{"formula": "Sr2CaWO6", "sg": "C2/m", "xc": "DFT (PBEsol)", "polycrystalline shear wave velocity [km s⁻¹]": 2.980, "elastic-constant Debye temperature TD [K]": 414.9}
{"formula": "Fe6AlGe", "sg": "P4/mmm", "xc": "DFT (PBEsol)", "polycrystalline shear wave velocity [km s⁻¹]": 3.194, "elastic-constant Debye temperature TD [K]": 470.5}
{"formula": "Cd2 Hg4 S1 Se2 Te3", "sg": "P1, triclinic", "xc": "Stillinger-Weber (force field)", "polycrystalline shear wave velocity [km s⁻¹]": 1.623, "elastic-constant Debye temperature TD [K]": 174.0}
{"formula": "MoWAu10", "sg": "C2/m", "xc": "EAM (force field)", "polycrystalline shear wave velocity [km s⁻¹]": 1.227, "elastic-constant Debye temperature TD [K]": 160.6}